## In7AlN3Sb5 in P3m1
PET-OMat-S (machine-learned potential) results
formation energy from the elements: 0.20 eV per atom

## YScGaN3 in Imm2
PW91 results
remark: doubtful: it includes the strain energy of another functional's geometry
formation energy from the elements: -1.14 eV per atom

## Sr2TiPbO6 in Fm-3m
MACE-MPA-0+D3(BJ) (machine-learned potential) results
formation energy from the elements: -2.61 eV per atom

## Ta4CN in P31m
GGA-PBE results
remark: doubtful: it includes the strain energy of another functional's geometry
formation energy from the elements: -0.84 eV per atom

## CsLi2Sb in Fm-3m
GGA-PBEsol results
formation energy from the elements: -0.45 eV per atom

## CsAu3O2 in P-3m1
MACE-MPA-0 (machine-learned potential) results
remark: doubtful: it relaxed to a cell whose proportions differ from the given one's by over 8%
formation energy from the elements: -0.49 eV per atom

## Ti2SiGe in P-6m2
DFT-LDA results
formation energy from the elements: -0.45 eV per atom

## Pd3Te in Fm-3m
PET-OMat-S (machine-learned potential) results
formation energy from the elements: -0.24 eV per atom

## palladium diarsenide in C2/c
optB88-vdW results
formation energy from the elements: -0.23 eV per atom

## Ga2PAs in P213
r²SCAN results
remark: doubtful: it includes the strain energy of another functional's geometry
formation energy from the elements: -0.30 eV per atom

## LaAlSc2O6 in P-3m1
MACE-MPA-0 (machine-learned potential) results
formation energy from the elements: -3.22 eV per atom

## barium aluminum tantalate in Fm-3m, R-3 starting geometry
r2SCAN+D3(BJ) results
formation energy from the elements: -3.35 eV per atom

## NbMoS3Se in P3m1
r2SCAN+rVV10 results
remark: doubtful: it includes the strain energy of another functional's geometry
formation energy from the elements: -1.03 eV per atom

## La2MnVO6 in P4/mmm
rSCAN results
remark: doubtful: it includes the strain energy of another functional's geometry
formation energy from the elements: -3.14 eV per atom

## Ti2Mo2SeTe7 in P3m1
rev-vdW-DF2 results
formation energy from the elements: -0.48 eV per atom

## Zr4NbO10 in Immm
r²SCAN results
formation energy from the elements: -3.45 eV per atom

## NiFeSe2 in P-4m2
rev-vdW-DF2 results
remark: not the ground state
formation energy from the elements: -0.25 eV per atom

## NaCrWS4 in P2/m
r²SCAN results
remark: doubtful: it includes the strain energy of another functional's geometry
formation energy from the elements: -0.90 eV per atom

## Na2MgC2O6 in R-3
PW91 results
remark: doubtful: it includes the strain energy of another functional's geometry
formation energy from the elements: -1.93 eV per atom

## NdCoIn3 in Pnma
GGA-PBE results
formation energy from the elements: -0.27 eV per atom

## titanium arsenide in Fm-3m
AM05 results
formation energy from the elements: -0.87 eV per atom
observed: TiAs (P63/mmc): formation enthalpy = -35.8 kcal/mol, or -0.776 eV/atom (298 K)

## HfSnTe4 in P2/m
optB88-vdW results
formation energy from the elements: -0.46 eV per atom

## In5P4As in R3m
PET-MAD-S 1.6+D3(BJ) (machine-learned potential) results
formation energy from the elements: -0.36 eV per atom

## Hf4Se5Te3 in Cm, Cm site ordering, fraction of unlike pairs = 54%
RPBE results
remark: doubtful: it includes the strain energy of another functional's geometry
formation energy from the elements: -1.07 eV per atom